Ge-doped tetragonal Hf₀.₇₅Zr₀.₂₅O₂ (P42/nmc) with 3.12% of the cation sites substituted, fully relaxed, single Hf₂₃Zr₈GeO₆₄ SQS / r²SCAN+rVV10 / effective coordination number of Ge: 4.0 / mean bond length of Ge: 1.792 Å / effective coordination number of Hf: 6.5 / mean bond length of Hf: 2.134 Å / effective coordination number of Zr: 6.7 / mean bond length of Zr: 2.152 Å